{"formula": "L12 FePt3", "xc": "HSE06", "remark": "not the ground state", "density of electronic states g(E) within roughly 0.2 eV on either side of the Fermi level [states/eV per atom]": 0.335, "spin polarization near the Fermi level [%]": -22.31, "largest local magnetic moment (spin contribution) [μ_B]": 3.852, "experiment": "ordered moment 3.3 μB (Cu3Au type, for Fe, atomically ordered, neutron diffraction)"}